Computed values

A 2D slab of SnGe5S3Se3 was studied in PBEsol, where its ΔE_mix vs. isostructural 2D Sn2SSe and 2D Ge2SSe equals -2.215 meV atom⁻¹.